MACE-MPA-0+D3(BJ) (machine-learned potential) run on As₄Se₄I₃Br (Cm) finished: bulk modulus = 25 GPa
LDA (VWN) run on Al₂RhRu₂Ti (Cmmm) finished: density of states within about 0.2 eV of the Fermi level = 0.411 states/eV per atom
WC run on InNi₂Mg (P4/mmm) finished: density of states within about 0.2 eV of the Fermi level = 0.595 states/eV per atom, mean Fermi velocity = 4.938 10⁵ m/s
r²SCAN run on ordered Al₁.₅Ga₀.₅O₃ (Pc), +1% uniaxial strain along [010] finished: energy relative to the unstrained cell = 1.056 meV/atom, uniaxial stress, positive in tension = 3.911 GPa
WC run on PtBa₃O₄ (I4/mmm) finished: calculated band gap = 1.6 eV
HSE06 run on Ge₇S₃Se₄ (R3m) finished: calculated band gap = 0.5 eV
rigid-ion Morse (force field) run on SnNi₄SiO₈ (F4̄3m), at 2 GPa (remark: without LO-TO splitting) finished: highest zone-center phonon frequency = 932 cm-1
r2SCAN+D3(BJ) run on NbMoVS₆ (Cm), -2% biaxial strain in the (001) plane finished: density of states within about 0.2 eV of the Fermi level = 0.225 states/eV per atom, energy relative to the unstrained cell = 12.02 meV/atom, mean in-plane stress, positive in tension = -5.609 GPa